Task: estimate the DD-PBE0 on HSE06 geometries result for a platinum interstitial in 4H-silicon carbide (4H polytype, charge +1, spin 1/2, about C1 symmetry).
Answer: summed spin population Σρ(C) 0.71 electrons, summed spin population Σρ(Pt) 0.15 electrons and summed spin population Σρ(Si) 0.14 electrons